Mo(110), with half a layer of O in threefold hollows (2×1), Cl atom (bonded to Mo; Cl-Mo 2.26 Å) of intact adsorbed MoCl5, coverage 0.89 per nm² | PBEsol ΔSCF on r2SCAN+rVV10 geometries (remark: not checked against measurements; partly dissociated, with a bond stretched by over 18%; at best metastable, as a reacted form is lower; a charge-transfer final state, so the main line may lie higher) | ΔBE(Cl 2p3/2) vs. Cl bonded to H in HCl(g) (adsorbate-free surface work function Φ added): -4.22 eV
bixbyite indium sesquioxide, O interstitial, charge +1, spin 1/2, about C1 symmetry, nucleus: In with 6 O at 2.08 to 2.26 Å, 2.18 Å from the atom with the most spin | DD-PBE0 on HSE06 geometries | ¹¹⁵In nuclear quadrupole coupling constant: 221 MHz | net unpaired spin inside the atomic Voronoi polyhedron: -0.002 electrons
zincblende boron monophosphide, substitutional Mo impurity at the B site | r2SCAN with HSE06 band edges | zero-phonon line (ZPL) for electron capture at q = +1: 1.12 eV | relaxation energy for electron capture in charge state +1: 0.13 eV | average phonon energy for electron capture in charge state +1: 66 meV | lower-bound Huang-Rhys factor for capture of an electron by the defect with charge +1: 2.0 | classical barrier height E$_{b}$ for radiationless electron capture at defect charge +1: 1.83 eV | 300 K emission peak width (FWHM) for capture of a CBM electron by the +1 charge state: 0.24 eV
amorphous form of InGaZnO$_{4}$, Ga atom (bonded to 5 O; 3.04 Å from the defect) at an O vacancy holding one H (charge -1; as H on metal; the missing O was bonded to 1 In, 1 Ga and 1 Zn; nearest metals In at 1.5 Å, Ga at 1.6 Å, Ga at 2.6 Å, Ga at 3.5 Å and Ga at 3.6 Å) | HSE06 on r2SCAN geometries (remark: such values missed their lab check; a learned potential made the glass; the structure isn't a minimum in HSE06; metals trap two of the electrons, and in HSE06 such forms are almost never as stable as charge +1) | C_Q(⁷¹Ga): 10.1 MHz